{"compound": "cassiterite (tin dioxide)", "system": "(100) face, 12.0-Å-thick slab", "method": "HSE06@PBE", "calculated lowest direct bandgap [eV]": 2.863, "measured": "SnO2 (P42/mnm): band gap 3.6 eV (n-type)"}
{"compound": "MgZnAsCl", "space_group": "P3m1", "method": "HSE", "calculated lowest direct bandgap [eV]": 0.538}
{"compound": "4H-tin disulfide", "system": "sheet, layer count 4", "method": "HSE06@PBE", "calculated lowest direct bandgap [eV]": 2.317, "measured": "bulk SnS2 (CdI2 type, P-3m1): smallest direct gap 2.88 eV (single crystal, forbidden direct transitions, optical absorption)"}
{"compound": "quartz-type germanium dioxide", "system": "(0001) face, 5.6-Å-thick slab", "method": "HSE06@PBE", "calculated lowest direct bandgap [eV]": 4.069, "measured": "bulk GeO2 (hexagonal, quartz type, P3121): band gap 6.6 eV"}
{"compound": "In2NP", "space_group": "P3m1", "system": "(11-20) surface, 7.8 Å film", "method": "HSE", "calculated lowest direct bandgap [eV]": 1.227}
{"compound": "KLi2PS4", "space_group": "I-42m, #121", "system": "(100) face, 6.5-Å-thick slab", "method": "GGA-PBEsol", "calculated lowest direct bandgap [eV]": 2.704}
{"compound": "InGaAlAs3", "system": "(11-20) film, approximately 8 Å thick, indexed in the ordered unit cell, with N on the outermost As sites", "method": "GGA-PBE", "calculated lowest direct bandgap [eV]": 1.020}
{"compound": "ordered InSe0.5S0.5", "space_group": "R3m, #160", "system": "sheet, layer count 4", "method": "HSE06@PBE", "calculated lowest direct bandgap [eV]": 1.387}
{"compound": "HgP4", "space_group": "P21/c", "method": "PBE0@PBE", "calculated lowest direct bandgap [eV]": 1.875}
{"compound": "ScInS3", "space_group": "Cm, #8", "method": "HSE", "calculated lowest direct bandgap [eV]": 2.039}
{"compound": "GaAlS3", "space_group": "Cc, #9", "system": "(010) face, 9.6-Å-thick slab", "method": "HSE06@PBE", "calculated lowest direct bandgap [eV]": 3.126}
{"compound": "3R-molybdenum disulfide", "space_group": "R3m, #160", "system": "sheet, thickness 1 layer", "method": "revPBE", "calculated lowest direct bandgap [eV]": 1.781}